In4AlP2Sb3 (Imm2), -0.5% biaxial strain in the (001) plane; DFT (r2SCAN); unit-cell parameter a 4.358 Å; b 4.388 Å; c-axis lattice parameter 31.15 Å; calculated density 5.093 g/cm3; average nearest-neighbor distance ⟨dNN⟩ 2.656 Å; d_min(Al–first shell) 2.480 Å
B₆N₅P (No. 8); DFT-LDA; harmonic average of the effective mass of holes over crystal directions 0.347 m0
AsCs₄PZn (No. 160); revPBE+D3(BJ); formation energy per atom -0.32 eV atom⁻¹
SiSn (No. 166); GFN1-xTB (tight binding); bulk elastic modulus 53 GPa